Simulation summary

At the PBEsol on HSE06 bands + SOC level, ordered Sn₀.₁₂₅Ge₀.₂₅Si₀.₆₂₅ (P-42m, tetragonal) (+1% [001] uniaxial strain) shows an isotropically averaged hole mobility (T = 300 K) of 1491 cm²/(V s), a μ_h along the stress axis at room temperature of 1404 cm²/(V s) and an average hole mobility perpendicular to the stress at room temperature of 1534 cm²/(V s).

At the PBEsol+DMFT level, TaTiW2 (Fm-3m) shows a largest lasting magnetic moment of any d shell in the paramagnetic regime of 0.141 μ_B, a maximum short-time (τ = 0) d-shell moment of 1.585 μ_B and a mass enhancement m*/m of 1.041.